Simulation summary

La₃Pd₇Ge₂ [I4/mmm] by r²SCAN -> partial DOS of La 5d states at EF per eV and La atom 0.64, partial DOS of La 4f states at EF per eV and La atom 0.066, partial DOS of Pd 4d states at EF per eV and Pd atom 0.23, partial DOS of Ge 4s states at EF per eV and Ge atom 0.029, partial DOS of Ge 4p states at EF per eV and Ge atom 0.64
Ni2GaAl [Fm-3m] by r²SCAN -> partial DOS of Ni 3d states at EF per eV and Ni atom 0.48, partial DOS of Ga 4s states at EF per eV and Ga atom 0.048, partial DOS of Ga 4p states at EF per eV and Ga atom 0.26, partial DOS of Al 3p states at EF per eV and Al atom 0.21
Mg₃Rh₂PtZn₃ [P-62m] by r²SCAN -> partial DOS of Rh 4d states at EF per eV and Rh atom 0.43, partial DOS of Pt 5d states at EF per eV and Pt atom 0.10, partial DOS of Zn 3d states at EF per eV and Zn atom 0.008
Cs₃Pa₃ZrTe₈ [R-3m] by r2SCAN+rVV10 -> partial DOS of Pa 6d states at EF per eV and Pa atom 0.57, partial DOS of Pa 5f states at EF per eV and Pa atom 1.39, partial DOS of Zr 4d states at EF per eV and Zr atom 1.12, partial DOS of Te 5s states at EF per eV and Te atom 0.004, partial DOS of Te 5p states at EF per eV and Te atom 0.051
Au₄Zn₃ [I4/mmm] by r²SCAN -> partial DOS of Au 5d states at EF per eV and Au atom 0.061, partial DOS of Zn 3d states at EF per eV and Zn atom 0.008
Pd₅ZnSe [P4/mmm] by r²SCAN -> partial DOS of Pd 4d states at EF per eV and Pd atom 0.22, partial DOS of Zn 3d states at EF per eV and Zn atom 0.003, partial DOS of Se 4p states at EF per eV and Se atom 0.38
Sr₂MgZn₃In₄ [P-4m2] by r²SCAN -> partial DOS of Sr 4d states at EF per eV and Sr atom 0.45, partial DOS of Zn 3d states at EF per eV and Zn atom 0.010, partial DOS of In 5s states at EF per eV and In atom 0.046, partial DOS of In 5p states at EF per eV and In atom 0.59
SrNiAgGe [P4/nmm] by r²SCAN -> partial DOS of Sr 4d states at EF per eV and Sr atom 0.68, partial DOS of Ni 3d states at EF per eV and Ni atom 0.81, partial DOS of Ag 4d states at EF per eV and Ag atom 0.036, partial DOS of Ge 4s states at EF per eV and Ge atom 0.052, partial DOS of Ge 4p states at EF per eV and Ge atom 0.62